Crystal & System & Functional & Remark & Oxygen-17 quadrupolar coupling C_Q [MHz] \\
\hline
low-density a-InGaZnO4 model with ρ = 5.53 g·cm⁻³ & O atom (bonded to 1 In, 1 Ga and 2 Zn; to 1 Ga and 2 Zn without the defect; 3.66 Å from the defect) at an O vacancy holding one H (charge +1; as H on metal; the missing O was bonded to 1 In, 2 Ga and 1 Zn; nearest metals Ga at 1.7 Å, In at 2.5 Å, Ga at 2.6 Å, Zn at 2.7 Å and Ga at 3.4 Å) & LAK on r2SCAN geometries & such values missed their lab check; a learned potential made the glass & 4.73 \\